Simulation summary

r2SCAN+rVV10 gives tungsten (110)/ruthenium dioxide (110) (rutile type) (remark: this method failed its lab check) a work of separation of 4.13 J/m², an adhesion work (no more than twice the surface energy of the metal) of 4.13 J/m² and a wetting angle of 87 °. r2SCAN+rVV10 predicts that CuZn (110)/N-ended tantalum nitride (10−12) (tungsten carbide structure) has a work of separation of 1.74 J/m², an adhesion work (no more than twice the surface energy of the metal) of 1.74 J/m², a wetting angle of 86 ° and an interfacial distance of 1.49 Å.